DFT results

Task: estimate the PBEsol ΔSCF on r2SCAN+rVV10 geometries result for a surface Ni atom (bonded to 5 Si, and to 2 C of the adsorbate; 0.1 Å above the adsorbate-free surface's top heavy atom) beside reacted Pt(MeCp)Me3 (split into C2H6Pt (on Ni and Si), C6H7 (on Ni and Si) and CH3 (on Si)) on bare NiSi (010) substrate (Pnma axes, b < a, c) (coverage 0.89 per nm²) (remark: its lab check passed, but had no case like this; the thin slab distorts; the surface is metastable, as it has a lower form; other products may be lower).
Answer: core-level Ni 2p3/2 binding-energy shift (relative to the substrate's own line) -0.84 eV